PBEsol predicts that a sheet of Ga6TeS2Se3 (remark: doubtful: the cell and its end members may not have kept one structure) has an energy of mixing from Ga2TeSe and Ga2SSe as such sheets of -9.738 meV/atom.